The point defect Ba_B in c-BAs was studied in r²SCAN with HSE06 band edges (remark: this method missed its lab check), where its transition level above valence band (0/-1) equals 1.04 eV and its transition level below conduction band (0/-1) equals 0.79 eV. A nearest-neighbor O_i–In_Si pair in Si (net spin 0 μB at charge +1 and 1 μB at charge 0) was studied in r2SCAN meta-GGA (remark: one charge would lose its carrier to a band; this method missed its lab check), where its transition level above valence band (+1/0) equals -0.08 eV and its transition level below conduction band (+1/0) equals 0.86 eV. Within r2SCAN meta-GGA, a nearest-neighbor P_C–Mg_Si pair in 4H-SiC (on the quasi-cubic site of C and the quasi-cubic site of Si, net spin 1 μB at charge 0 and 0 μB at charge -1) (remark: this method missed its lab check) is found to have a transition level above valence band (0/-1) of 0.58 eV and a transition level below conduction band (0/-1) of 2.03 eV. Within r²SCAN with HSE06 band edges, the point defect Co_Zn in cubic MgZn3Se4 in P-43m (an ordered alloy) (remark: less sure for a partly filled d or f shell; the host's gap may be too narrow; this method missed its lab check) is found to have a transition level above valence band (0/-1) of 2.47 eV and a transition level below conduction band (0/-1) of 0.17 eV. Ir on Ga's site in zinc-blende GaAs in F-43m (net spin 1 μB at charge +1 and 2 μB at charge 0) was studied in HSE06 hybrid DFT (remark: the spin is unsure), where its transition level above valence band (+1/0) equals 0.52 eV and its transition level below conduction band (+1/0) equals 0.83 eV. Within HSE06 hybrid DFT, the point defect Ta_Cd in CdTe (remark: spin-orbit coupling matters here, and is left out; less sure for a partly filled d or f shell; a charge may not be stable) is found to have a transition level above valence band (+3/+2) of 0.13 eV and a transition level below conduction band (+3/+2) of 1.45 eV. Within r²SCAN with HSE06 band edges, the point defect Ru_Ga in cubic Ga3AlP4 in P-43m (an ordered alloy) (remark: less sure for a partly filled d or f shell) is found to have a transition level above valence band (+1/0) of 0.94 eV, a transition level below conduction band (+1/0) of 1.35 eV, a transition level above valence band (0/-1) of 1.53 eV and a transition level below conduction band (0/-1) of 0.75 eV. Ti_ad on free-standing 1L 2H-WSe2 at ε_biax = −2% was studied in r²SCAN+rVV10 (remark: the same atoms are lower as another defect; such values missed their lab check), where its transition level above valence band (+1/0) equals 0.91 eV, its transition level below conduction band (+1/0) equals 0.86 eV, its transition level relative to the vacuum level (+1/0) equals -4.36 eV, its transition level above valence band (0/-1) equals 1.97 eV, its transition level below conduction band (0/-1) equals -0.20 eV and its transition level relative to the vacuum level (0/-1) equals -3.29 eV. Within PBEsol on r²SCAN geometries, lanthanum interstitial in hydrogenated SiCN glass, 39 at.% hydrogen (mean over cells' lowest sites) (remark: not checked against measurements; the glass is a bond-switching model) is found to have a transition level above valence band (+3/+1) of 0.36 eV. Within G0W0 from r²SCAN + r²SCAN relaxation energies, the point defect Nb_Al in monoclinic ScAl7N8 in Cm (an ordered alloy, on the 2a site with 4 N neighbours at a mean 1.91 Å) (remark: less sure for a partly filled d or f shell; a charge may not be stable; the host's gap may be too narrow; not converged with the cell's size; not checked against measurements) is found to have a transition level above valence band (-1/-2) of 5.70 eV. Within HSE06 hybrid DFT, a nearest-neighbor H_i–Al_Si pair in sinoite (Si2N2O) (in its lowest form at each charge) (remark: the pair may not be bound; not checked against measurements) is found to have a transition level above valence band (0/-2) of 4.73 eV, a pressure coefficient of the transition level's height above the valence band (0/-2) of 25 meV/GPa and a pressure coefficient of the transition level's depth below the conduction band (0/-2) of 33 meV/GPa. Within HSE06 hybrid DFT, N on O's site next to Ta on Zr's site in monoclinic ZrO2 in P21/c (in its lowest form at each charge) (remark: its two charges lie on unlike sites or axes; not checked against measurements) is found to have a transition level above valence band (0/-1) of 4.97 eV, a pressure coefficient of the transition level's height above the valence band (0/-1) of 15 meV/GPa and a pressure coefficient of the transition level's depth below the conduction band (0/-1) of -19 meV/GPa. Within HSE06 hybrid DFT, the point defect Fe_i in normal spinel MgAl2O4 (remark: a lower state may be missing; less sure for a partly filled d or f shell; the host's gap may be too narrow; this method missed its lab check) is found to have a transition level above valence band (+3/+2) of 1.86 eV, a transition level below conduction band (+3/+2) of 5.32 eV, a transition level above valence band (+2/+1) of 4.82 eV, a transition level below conduction band (+2/+1) of 2.36 eV, a transition level above valence band (+1/0) of 6.58 eV and a transition level below conduction band (+1/0) of 0.60 eV. The point defect Au_i in β-MoSi2 in P6_222 was studied in DD-RSH-CAM (remark: an unsure finite-size correction; a lower state may be missing; spin-orbit coupling matters here, and is left out; less sure for a partly filled d or f shell; a charge may not be stable; this method missed its lab check), where its transition level above valence band (+1/-1) equals 0.31 eV and its transition level below conduction band (+1/-1) equals 0.06 eV. a lone Cl adatom on free-standing phosphorene-like (puckered) monolayer GeSe was studied in r²SCAN+rVV10 (remark: such values missed their lab check), where its transition level above valence band (+1/-1) equals 0.45 eV, its transition level below conduction band (+1/-1) equals 1.15 eV and its transition level relative to the vacuum level (+1/-1) equals -4.53 eV. Within HISS, the point defect Ti_Zn in zinc-blende ZnS in F-43m (net spin 1 μB at charge +1 and 2 μB at charge 0) (remark: this method missed its lab check) is found to have a transition level above valence band (+1/0) of 1.94 eV and a transition level below conduction band (+1/0) of 1.99 eV.